O adsorbed on clean Al(110), coverage 6.7 nm⁻², lateral cell area of 0.90 nm²
functional: r2SCAN+rVV10
remark: a rebuilt layer, which a real surface needn't reach; this method missed its lab check on level shifts
work function: 4.55 eV
change in work function from the unmodified surface: 0.37 eV

coherent epitaxial Zn film on Al(100), coverage of 1 monolayer
functional: r2SCAN+rVV10
work function: 4.45 eV
shortest distance from the first layer to substrate Al: 2.74 Å
magnitude of the top layer's Hirshfeld spin moment per atom: 0.00 μB

Ta in Im-3m, free-standing 2.34 nm thick (110) film, 10 atomic layers
functional: DFT-r2SCAN
remark: this method missed its lab check on elements' work functions
work function: 4.84 eV

an adlayer of OH on Si-terminated TiSi(210) (axes b < c < a), 0.97 nm² cell
functional: rev-vdW-DF2
remark: at best metastable in rev-vdW-DF2
work function (8.2 per nm²): 4.06 eV
mean Bader charge per adsorbate (8.2 per nm²): -0.73 e
work function (10.3 per nm²): 3.77 eV
mean Bader charge per adsorbate (10.3 per nm²): -0.75 e